DFT results

Q: What does optB88-vdW//r2SCAN+rVV10 give for the reaction Mo(MeCp)(CO)2(NO) → O* + C8H7MoNO2* (Mo(MeCp)(CO)2(NO) = dicarbonyl(methylcyclopentadienyl)(nitrosyl)molybdenum) at a full inhibitor layer of acetic acid (bound by AcOH → C2H3O* + O* + ½ H2; 3.9 per nm²) on clean (110) facet of Mo (A = 1.54 nm² per cell) (remark: not checked against measurements; from a constrained structure, not a true saddle)?
A: The ETS − E(separated reactants) is -1.67 eV and the shift of the transition-state energy by the inhibitor, inhibited less uninhibited surface, each at its best site is 4.32 eV.

Q: What does HSE06 give for the V_Si-V_O complex in orthorhombic Si2N2O in Cmc21, no. 36 (charge -3, spin 1/2, about C1 symmetry, nucleus: N with 3 Si at 1.72 to 1.75 Å, 1.75 Å from the atom with the most spin)?
A: The nitrogen-14 hyperfine interaction tensor eigenvalue closest to zero is 29.0 MHz, the intermediate-magnitude principal value of the ¹⁴N hyperfine tensor is 29.3 MHz, the ¹⁴N hyperfine A-tensor eigenvalue with the largest absolute value is 38.3 MHz and the core spin-polarisation contribution to the ¹⁴N Fermi contact term is -2.29 MHz.

Task: estimate the r2SCAN result for interstitial He in CuAl2 in I4/mcm (under 1 bar of He, if no compound forms) (remark: not checked against measurements).
Answer: common logarithm of the equilibrium He-to-host atom ratio in solid solution at 100 °C -37.6, common logarithm of the equilibrium He-to-host atom ratio in solid solution at 400 °C -23.7 and common logarithm of the equilibrium He-to-host atom ratio in solid solution at 800 °C -17.2

Task: estimate the ωB97M-V//ωB97X-D3(BJ) result for gaseous TaF5(py) (name: pentafluoro(pyridine)tantalum).
Answer: C 2p character of the added electron's orbital in the geometry-optimised anion 68 %, N 2p character of the added electron's orbital in the geometry-optimised anion 17 %, Ta 5d character of the added electron's orbital in the geometry-optimised anion 9 % and rms radius of the anion orbital holding the extra electron after geometry relaxation 2.2 Å

Q: What does r2SCAN give for an In atom (bonded to 6 O; 3.50 Å from the defect) at interstitial H (charge +1; as a hydroxyl; nearest metals Zn at 2.3 Å, In at 2.6 Å, In at 2.7 Å, In at 2.9 Å and In at 2.9 Å) in amorphous In-Ga-Zn-O (In:Ga:Zn = 2:1:1) (remark: not checked against measurements; a learned potential made the glass; without the cell's charged background, about 0.2 eV higher per unit of positive charge; with the core hole its sign may differ)?
A: The In 1s binding energy shift without final-state effects, relative to the In average in the defect-free film is 0.01 eV and the defect-induced initial-state shift in the In 1s binding energy of the same atom is 0.06 eV.

Q: What does LAK on r2SCAN geometries give for an O atom (bonded to 3 In and 1 Zn at 1.93 to 2.27 Å) in amorphous In-Ga-Zn-O (In:Ga:Zn = 3:2:1) (melt-quench model no. 2, without defects) (remark: such values missed their lab check; a learned potential made the glass)?
A: The electric quadrupole coupling constant C_Q of the O-17 nucleus is -1.58 MHz.

Q: What does ωB97M-V/SMD//B3LYP-D4 give for the transformation of SiH2F(SiH3) plus H2O into SiH2F(OH) plus SiH4 under aqueous conditions (undissociated species, c = 1 mol/L, pure H2O as implicit solvent only) (remark: checked against only a few measurements)?
A: The Gibbs free energy of reaction at 25 °C is -121.2 kJ mol⁻¹ and the ΔE_rxn (electronic) is -107.8 kJ mol⁻¹.

Q: What does r2SCAN-D4//ωB97X-D3(BJ) give for the bimolecular gas-phase exchange MoI4 + BH3 → MoHI3 + BH2I (remark: not checked against measurements)?
A: The enthalpy of reaction at 298 K is 55.2 kJ mol⁻¹.

Task: estimate the rev-vdW-DF2 result for H2O adsorbed on Rh(111) precovered with 7.0 Cl per nm² (1.01 nm² cell).
Answer: net charge of the adsorbed species by Bader analysis 0.08 e, change in work function due to adsorption 0.02 eV and largest harmonic frequency of the adsorbed species 3167 1/cm

Task: estimate the r2SCAN-D4//ωB97X-D3(BJ) result for the gas-phase dissociative electron attachment e⁻ + TeMe(NHMe) → TeMe⁻ + NHMe (remark: not checked against measurements).
Answer: 0 K thermochemical limit for the reaction 0.13 eV

Q: What does rev-vdW-DF2 give for the reaction Al3Sc(s) + AlH3(N(CH3)3)(g) → Al4C3(s) + ScN(s) + 6 H2(g) (remark: this method missed its lab check, putting depositions too far uphill)?
A: The electronic energy of reaction is -2.34 eV, the ΔG_rxn (200 °C, each gas at 1 bar) is -5.94 eV, the ΔG_rxn (300 °C, each gas at 1 bar) is -6.46 eV and the ΔG_rxn (400 °C, each gas at 1 bar) is -7.01 eV.

Task: estimate the r2SCAN+rVV10 result for Hf0.5Zr0.5O2:Mg (Pca2₁, 3.12% cation-site substitution, 1.56% of O sites vacant for charge balance) ((001) film, biaxial strain ε = -2%, one quasi-random cation arrangement in a Zr16Hf15MgO63 cell).
Answer: density ρ 8.228 g/cm^3 and effective polar phonon frequency 322 1/cm

Q: What does harmonic transition-state theory on r2SCAN+rVV10//rev-vdW-DF2 give for the decomposition of chemisorbed or physisorbed SiH3Cl to surface-bound SiH2Cl and H on Co/Si-terminated CoSi(100) (remark: the same calculation in rev-vdW-DF2 missed its lab check on barriers; it probably has a faster way to split; the slab's lower magnetic state isn't used)?
A: The base-10 logarithm of the forward reaction rate constant in s⁻¹ at 200 °C is 9.9, the base-10 logarithm of the forward reaction rate constant in s⁻¹ at 300 °C is 10.5, the base-10 logarithm of the forward reaction rate constant in s⁻¹ at 400 °C is 11.0, the lg(k_rev/s⁻¹) at 300 °C, site-normalised, unit coverages is 8.2 and the log10 of the reaction probability per gas-surface collision at 300 °C is 0.0.

Q: What does r2SCAN+rVV10 give for the reaction Si-C + H2S → Si-SH + H-C of one molecule with one Si-C bond in a-SiCN:H with 39 at.% H (modeled as Si36N22C28H54) (on average for 3 bonds taken as representative) (remark: barely checked against measurements; the glass is a bond-switching model; probably about 0.2 eV too low, to judge by coupled cluster on molecules; many such bonds gave no path)?
A: The barrier height ΔE‡ relative to the infinitely separated molecule and glass is 2.61 eV and the barrier height from the molecule's lowest-energy configuration adjacent to the bond is 2.15 eV.

Task: estimate the r2SCAN-D4/SMD//B3LYP-D4 result for the aqueous cleavage of the Ge-O bond of GeF3-OSiH3 (a cluster model of SiGe's oxide) by HF (3 further explicit waters, etchant at 1 mol/L, associative path) (remark: this method missed its lab check; the change with temperature is unreliable).
Answer: log10 k (Eyring, per bond, k in s⁻¹, 80 °C, 1 M etchant) 6.6

Task: estimate the r2SCAN with semicore states result for an In atom (bonded to 6 O at 2.12 to 2.49 Å) in amorphous InGaZnO4 generated with a cooling rate of 3 K/ps (melt-quench model no. 1, without defects) (remark: such values missed their lab check, which had only other elements; a learned potential made the glass).
Answer: ¹¹⁵In quadrupolar coupling constant C_Q 204 MHz

Q: What does r2SCAN give for the Σ39 (752)[-111] symmetric tilt grain boundary in fcc Al (remark: this method missed its lab check)?
A: The grain boundary energy is 0.665 J/m^2 and the area-normalised excess volume is 0.42 Å.

Q: What does PBEsol give for a single Al adatom on monolayer WS2 (unreacted with the surface) (remark: the same calculation in r2SCAN+rVV10 missed its lab check)?
A: The E_bind vs. free atom (> 0 if bound) is 1.32 eV.

Task: estimate the r2SCAN result for the Σ43 (556)[1-10] symmetric tilt grain boundary in bcc Nb (remark: a lower structure may exist).
Answer: largest interstitial void radius, measured to the nearest nucleus 2.14 Å

Q: What does CCSD(T)//PBE0-D3(BJ) give for the gas-phase reaction MnCp(CO)2(CNMe) → MnCp(CO)2 + CNMe (CNMe: methyl isocyanide) (remark: a ground state's spin is unsure)?
A: The DH_298 (bond dissociation enthalpy) is 227.5 kJ mol⁻¹.

Q: What does r2SCAN give for O trapped at a vacancy of Ti in TiSi2 in Fddd (O next to 2 Si, including the vacancy's formation, O taken from H2O with release of H2, removed Ti referred to the pure element) (remark: not checked against measurements)?
A: The dissolution energy neglecting zero-point vibrations is 4.00 eV and the heat of solution with zero-point correction is 3.77 eV.

Task: estimate the HSE06 result for the Li_Ga defect in α-GaN (charge -1, spin 1/2, about C3v symmetry, nucleus: Ga with 4 N at 1.93 to 1.96 Å, 1.94 Å from the atom with the most spin, mean of 3 alike).
Answer: ⁶⁹Ga quadrupole coupling constant 15.6 MHz, EFG asymmetry parameter η 0.32, atomic spin population (Voronoi partitioning) -0.006 electrons, atomic s spin population ρs (PAW sphere) -0.005 electrons, atomic p spin population ρp (PAW sphere) -0.011 electrons and atomic d spin population ρd (PAW sphere) 0.008 electrons

Task: estimate the B2GP-PLYP-D3(BJ)//ωB97X-D3(BJ) result for the gas-phase electron-impact dissociative ionization e + MgI2 → MgI⁺ + I + 2e (remark: not checked against measurements).
Answer: 0 K thermochemical limit for the reaction 10.77 eV

Q: What does r2SCAN+rVV10 give for an unsupported (-111) nanosheet comprising 2 cationic layers of m-HfO2 (P21/c) (clean surface) (remark: not checked against measurements; the k-mesh can miss a band edge)?
A: The EA (bulk band edge, mean of both faces) is 2.53 eV.

Q: What does PBEsol+SOC + Boltzmann transport give for uncoated, contaminant-free fcc Ir(111) with an atomically flat surface (periodic surface cell of 102 Å²) (remark: the same calculation in r2SCAN missed its lab check)?
A: The drift-momentum loss fraction 1 − p on electron scattering (specular = 0) is 0.495, the dρ/d(1/t) per surface in the thick-film limit is 3.08 μΩ cm nm, the pre-relaxation diffuseness 1 - p of electron scattering (0 if perfectly specular) is 0.497 and the resistivity increase due to surface scattering times film thickness, per surface, for thick films with specularity set to zero is 6.23 μΩ cm nm.

Q: What does transition-state theory on ωB97M-V//r2SCAN+rVV10 give for the reaction Ru(tmm)(CO)3 → Ru(tmm)(CO)2* + CO (Ru(tmm)(CO)3 = tricarbonyl(trimethylenemethane)ruthenium) at a full inhibitor layer of butyltrihydroxysilane (bound by Si(nBu)(OH)3 → SiC4H11O3* + H*; 2.8 per nm²), less one molecule per cell, on SiOCH model surface of methylated a-SiO2 (2.8 Si-CH3/nm², 1.4 OH/nm²) (cell footprint 1.45 nm², gas pressure set to 10 Pa) (remark: not checked against measurements; from a constrained structure, not a true saddle; one patch of a glass that a learned potential made; the slab may have a lower form; with estimated vibrations)?
A: The log10 of the net rate per site in s⁻¹ at 150 °C, for this reaction in the absence of competing ones is -14.3, the log10 of the net rate per site in s⁻¹ at 250 °C, for this reaction in the absence of competing ones is -11.7 and the log10 of the net rate per site in s⁻¹ at 350 °C, for this reaction in the absence of competing ones is -9.9.

Task: estimate the r2SCAN ΔSCF on r2SCAN+rVV10 geometries result for a C atom (in C2H6N; bonded to 3 H and N; one of 2 alike) of reacted Ta(NMe2)5 (split into C8H24N4Ta (on Co and Si) and C2H6N (on Si)) on clean CoSi2(111) with the surface stacking sequence Si/Co/Si (0.91 nm⁻² coverage) (remark: not checked against measurements; other products may be lower).
Answer: C 1s binding energy shift relative to C bonded to 3 H and N in gas-phase Ta(NMe2)5, with the work function of the adsorbate-free surface added -0.07 eV, initial-state part of the C 1s shift (relative to C bonded to 3 H and N in gaseous Ta(NMe2)5, after adding the adsorbate-free surface's work function) 1.85 eV and final-state (screening) part of the C 1s shift (relative to C bonded to 3 H and N in gaseous Ta(NMe2)5, after adding the adsorbate-free surface's work function) -1.92 eV

Task: estimate the PBEsol result for a rutile TiO2/SiO2 (100) superlattice (alternating blocks of 1 and 3 cation layers, unstressed cell, P2/m, crystallographic axes of ideal rutile) (remark: not checked against measurements).
Answer: cell parameter a 4.334 Å, cell parameter along the b axis 4.295 Å, c 2.732 Å, unit-cell volume per formula unit (V/Z) 25.42 Å³ and largest deviation of α, β or γ from 90° 0.1 degrees

Task: estimate the optB86b-vdW on r2SCAN geometries result for tin interstitial migration in tetragonal WSi2 in I4/mmm, no. 139 (remark: not checked against measurements; may not be converged with the cell's size; a lower, disordered structure isn't counted).
Answer: transition-state solution energy of Sn, highest saddle, vs. elemental bulk Sn 10.49 eV

Task: estimate the r2SCAN+rVV10//rev-vdW-DF2 result for the splitting of surface-bound MoNCl2 into surface-bound MoCl2 and one nitrogen adatom on the (001) face of beta-Mo2N terminated by molybdenum and nitrogen (remark: the same calculation in rev-vdW-DF2 missed its lab check; the saddle has no imaginary mode on a rigid slab; an earlier saddle may be higher).
Answer: energy barrier for the surface reaction from the adsorbed initial state 1.31 eV

Task: estimate the RPBE result for a Ge3≡Ge• dangling bond near the GeO2/Ge(001) interface (0.9 Å into the Ge from interface 1, total charge 0, reaction: Ge-H + H′2 → Ge-H′ + HH′) (remark: one path at one site in one model; not checked against measurements).
Answer: E_rel of the initial state (ref. charge-neutral passivated site alone and free H2) 0.51 eV, transition state (TS) energy with the non-interacting neutral passivated defect and H2 gas molecule as the reference 3.23 eV and energy of the final state with respect to the neutral passivated site alone and a free H2 molecule 0.38 eV

Task: estimate the rev-vdW-DF2//r2SCAN+rVV10 result for bis(ethylcyclopentadienyl)ruthenium adsorbed on amorphous MoO3 with 4.1 OH per nm² (a model of molybdenum's native oxide) (1.46 nm² cell) (remark: not checked against measurements; an electron probably moves on adsorption; its electronic state is in doubt; one patch of a glass that a learned potential made; the adsorbed molecule is an ion).
Answer: energy change on adsorption of the intact molecule (negative if bound) -1.18 eV